HSE06//r2SCAN+rVV10 predicts that the removal of one surface atom as SiF2(g) on Si(110), with one H on each top Si atom, after adsorbing 1.6 HF per nm² (1.25 nm² cell) (remark: not checked against measurements; a rebuilt layer, which a real surface needn't reach; an upper bound) has a lowest removal energy found among the sites, with any ligands supplied by the surface of 1.33 eV.